* CN (Pnnm), -1.5% biaxial strain in the (010) plane: mBEEF volume 6 Å³ per atom